DFT results

Crystal & Space group & System & measured & Theory & Remark & Result \\
\hline
Hg$_{2}$Au$_{2}$Ca$_{3}$Sr$_{3}$ & Amm2, #38 & ε$_{biax}$ = -1% in the (001) plane & - & PBEsol & - & E$_{strained}$ − E$_{unstrained}$ 1.259 meV atom⁻¹; average in-plane stress (tensile positive) -0.614 GPa \\
CoAlY$_{2}$O$_{6}$ & P$\bar{6}$m2, #187 & - & - & PBEsol & not the ground state & V/N 11.7 Å3/atom \\
InScO$_{3}$ & R32, #155 & ε$_{biax}$ = +1% in the (0001) plane & - & PBE & doubtful & directional harmonic mean hole mass ⟨1/m$_{h}$*⟩⁻¹ 1.528 m_e \\
Li$_{4}$GeSiSe$_{6}$ & Cm, #8 & - & - & r²SCAN+rVV10 & doubtful: it includes the strain energy of another functional's geometry & E$_{form}$ -0.94 eV/atom \\
Pt$_{4}$GeSi$_{3}$ & Pm, #6 & - & - & PBE & - & density of electronic states g(E) within roughly 0.2 eV on either side of the Fermi level 0.234 states/eV per atom \\
PtIr & R$\bar{3}$m, #166 & - & - & vdW-DF-C09 & - & V/N 14.6 Å3/atom \\
AlInN$_{2}$ & P3m1, #156 & - & Al0.5In0.5N (alloy, wurtzite, P63mc): optical gap = 2.56 eV (film, sputtered on sapphire, degenerate n-type 10^20-10^21 cm-3, Burstein-Moss shifted) & rSCAN & - & calculated lowest direct band-gap energy E$_{dir}$ 1.369 eV \\
IrCoCl$_{6}$ & - & 2D form, +1.5% in-plane biaxial strain & - & HSE03 & - & valence band maximum below the vacuum level 7.34 eV \\